Simulation summary

| crystal | symmetry | system | method | remark | result |
|---|---|---|---|---|---|
| Ni₅AlSe₂ | #139 | +0.75% biaxial strain in the (001) plane | rev-vdW-DF2 | - | R at 589 nm 61.83 %; refractive index at a wavelength of 589 nm 2.491; k at 589 nm 3.730; refractive index at a wavelength of 193 nm 1.663; k at 193 nm 1.613 |
| PdCo3GeSi3 | R3 | - | DFT (PBEsol) | - | R at 589 nm 48.18 %; refractive index at a wavelength of 589 nm 3.358; k at 589 nm 2.632; refractive index at a wavelength of 193 nm 2.013; k at 193 nm 2.742 |
| ordered In₂S₂Se₀.₅Te₀.₅ | #12 | - | DFT (PBEsol) | - | R at 589 nm 45.31 %; refractive index at a wavelength of 589 nm 2.891; k at 589 nm 2.450; refractive index at a wavelength of 193 nm 1.252; k at 193 nm 1.979 |
| LaAsS | #62 | - | mBEEF | - | R at 589 nm 39.95 %; refractive index at a wavelength of 589 nm 3.448; refractive index at a wavelength of 193 nm 1.999; k at 193 nm 1.961 |
| h-TiAl₂ | - | +2.25% shear strain between [001] and [010] | DFT (PBEsol) | - | R at 589 nm 55.96 %; refractive index at a wavelength of 589 nm 3.103; k at 589 nm 3.369; refractive index at a wavelength of 193 nm 1.175; k at 193 nm 3.157 |
| Ag3CuBr8 | R-3m | at 4 GPa | DFT (PBEsol) | - | R at 589 nm 28.70 %; refractive index at a wavelength of 589 nm 1.323; k at 589 nm 1.423; refractive index at a wavelength of 193 nm 2.441; k at 193 nm 1.126 |
| PdZrF₆ | #148 | at 3 GPa | DFT (r2SCAN) | - | R at 589 nm 3.847 %; refractive index at a wavelength of 589 nm 1.488; k at 589 nm 0.009; refractive index at a wavelength of 193 nm 1.368; k at 193 nm 0.196 |
| Sr6CTeCl6 | P4/mmm | - | DFT (r2SCAN) | - | R at 589 nm 12.44 %; refractive index at a wavelength of 589 nm 1.970; k at 589 nm 0.422; refractive index at a wavelength of 193 nm 1.977; k at 193 nm 0.672 |
| cubic ZnO₂ | - | +3% uniaxial strain along [110], other dimensions held | DFT (PBEsol) | - | R at 589 nm 14.27 %; refractive index at a wavelength of 589 nm 2.214; k at 589 nm 0.001; refractive index at a wavelength of 193 nm 2.176; k at 193 nm 0.548 |
| Hf6Ga2C | P4/mmm | - | r2SCAN-L | - | R at 589 nm 51.61 %; refractive index at a wavelength of 589 nm 3.898; k at 589 nm 2.869; refractive index at a wavelength of 193 nm 1.479; k at 193 nm 2.370 |
| CaMgCu2P2 | P-3m1 | - | DFT (r2SCAN) | - | R at 589 nm 42.13 %; refractive index at a wavelength of 589 nm 4.367; k at 589 nm 1.174; refractive index at a wavelength of 193 nm 1.563; k at 193 nm 1.894 |
| Zr₅Cu₃ | #123 | - | DFT (r2SCAN) | - | R at 589 nm 56.56 %; refractive index at a wavelength of 589 nm 3.153; k at 589 nm 3.433; refractive index at a wavelength of 193 nm 1.163; k at 193 nm 2.018 |
| WAlCu | #107 | - | DFT (PBEsol) | - | R at 589 nm 57.79 %; k at 589 nm 3.550; refractive index at a wavelength of 193 nm 1.473 |
| CaCrO₂ | #123 | - | DFT (PBEsol) | not the ground state | R at 589 nm 25.00 %; refractive index at a wavelength of 589 nm 1.340; k at 589 nm 1.293; refractive index at a wavelength of 193 nm 1.972; k at 193 nm 1.007 |
| Ta₄FeP | #124 | - | DFT (PBEsol) | - | R at 589 nm 55.78 %; refractive index at a wavelength of 193 nm 2.030 |
| Hf₃Ta₂WN₆ | #156 | +1.5% uniaxial strain along [11-20] | DFT (PBEsol) | - | R at 589 nm 41.99 %; refractive index at a wavelength of 589 nm 2.906; k at 589 nm 2.186; refractive index at a wavelength of 193 nm 2.614; k at 193 nm 1.728 |
| Ru₃Co₂Al₅ | #166 | at 12 GPa | DFT (PBEsol) | - | R at 589 nm 45.85 %; refractive index at a wavelength of 589 nm 3.014; k at 589 nm 2.481; refractive index at a wavelength of 193 nm 2.542; k at 193 nm 1.448 |
| VNi3AlGa | Pmm2 | on the lattice of TaNi3AlGa | DFT (PBEsol) | - | R at 589 nm 50.84 %; refractive index at a wavelength of 589 nm 3.228; k at 589 nm 2.896; refractive index at a wavelength of 193 nm 1.374; k at 193 nm 2.538 |
| Cd₃SbBr₃ | #221 | -3.6% biaxial strain in the (111) plane | N12 | - | R at 589 nm 28.97 %; refractive index at a wavelength of 589 nm 2.893; k at 589 nm 1.065; refractive index at a wavelength of 193 nm 1.429; k at 193 nm 1.264 |
| CaAgSb | #62 | +1.5% biaxial strain in the (001) plane, other dimensions held | DFT (PBEsol) | - | R at 589 nm 48.57 %; refractive index at a wavelength of 589 nm 4.596; k at 589 nm 2.105; refractive index at a wavelength of 193 nm 1.209; k at 193 nm 1.794 |
| KNaLiAg₃P₂ | #160 | - | DFT (PBEsol) | doubtful | R at 589 nm 38.84 %; k at 589 nm 1.617 |
| BeHg₃Se₂Te₂ | #25 | - | SG4 | - | R at 589 nm 35.78 %; refractive index at a wavelength of 589 nm 3.525; k at 589 nm 1.216; refractive index at a wavelength of 193 nm 1.635; k at 193 nm 2.127 |
| Hf₃Mn₂Ag | #123 | at 5 GPa | DFT (r2SCAN) | - | R at 589 nm 49.43 %; refractive index at a wavelength of 589 nm 3.829; k at 589 nm 2.640; refractive index at a wavelength of 193 nm 1.699; k at 193 nm 2.509 |
| YPd₂Sn₂ | #139 | on the lattice of YPd2Ge2 | DFT (r2SCAN) | - | R at 589 nm 54.23 %; refractive index at a wavelength of 589 nm 1.688; k at 589 nm 2.744; refractive index at a wavelength of 193 nm 1.569; k at 193 nm 1.901 |
| L12 Pd₃Sn | #221 | +3% biaxial strain in the (111) plane | rSCAN | - | R at 589 nm 68.94 %; refractive index at a wavelength of 589 nm 2.847; k at 589 nm 4.676; refractive index at a wavelength of 193 nm 1.319; k at 193 nm 1.736 |
| SnMgSe₂ | #59 | - | r2SCAN+rVV10 | - | R at 589 nm 44.58 %; refractive index at a wavelength of 589 nm 4.031; refractive index at a wavelength of 193 nm 1.572; k at 193 nm 1.546 |
| Nb₆Cr₂Sn | #44 | +3% biaxial strain in the (001) plane | rMS-RPBEl | - | R at 589 nm 60.41 %; refractive index at a wavelength of 589 nm 3.658; k at 589 nm 3.906; refractive index at a wavelength of 193 nm 1.019; k at 193 nm 2.668 |
| Pb3Cd3S2Te4 | P4mm | - | DFT (r2SCAN) | - | R at 589 nm 49.72 %; refractive index at a wavelength of 589 nm 4.711; k at 589 nm 2.204; refractive index at a wavelength of 193 nm 1.263; k at 193 nm 1.608 |
| KNiO6I | P312 | +2.4% uniaxial strain along [0001] | hybrid DFT (HSE06) | doubtful: two programs disagree under PBEsol | R at 589 nm 12.86 %; k at 589 nm 0.000; refractive index at a wavelength of 193 nm 1.510 |
| Mo₂Cu₃ | #129 | - | SCAN | doubtful | R at 589 nm 56.94 %; refractive index at a wavelength of 589 nm 3.238; k at 589 nm 3.481; k at 193 nm 2.454 |
| CaYSe₂ | #166 | +4.5% biaxial strain in the (0001) plane, other dimensions held | DFT (PBEsol) | - | R at 589 nm 9.619 %; refractive index at a wavelength of 589 nm 1.710; k at 589 nm 0.473; refractive index at a wavelength of 193 nm 1.857; k at 193 nm 2.056 |
| K2O | Pnma | - | HSE06+BSE | - | R at 589 nm 10.77 %; refractive index at a wavelength of 589 nm 1.977 |